Pd₃V₂(101) surface in I4/mmm, No. 139, half a plane of Pd termination above Pd and V | r²SCAN | outer atoms move out from slab middle (Pd): -0.14 Å
V₂ZrCaO₈ in I4̄m2, No. 119, vacant Ca site | r2SCAN with HSE06 band edges (remark: further charges may be stable) | transition level above valence band (+4/+3): 0.73 eV | transition level below conduction band (+4/+3): 3.25 eV | transition level above valence band (+3/0): 1.17 eV | transition level below conduction band (+3/0): 2.81 eV | transition level above valence band (0/-2): 1.53 eV | transition level below conduction band (0/-2): 2.45 eV
α-quartz SiO₂ in P3₂21, No. 154, Hf-on-Si substitution adjacent to a N-on-O substitution | r²SCAN (remark: Hf_Si–N_O(+3) may not be converged) | transition level above valence band (+3/+2): -0.70 eV
GaNi₂O₄(111) surface in Fd3̄m, No. 227, Ni termination above Ga and, on the other side, Ga termination above 4 O | r²SCAN | mean surface energy: 1.96 J/m² | mean tensile surface stress averaged over directions: -1.3 N/m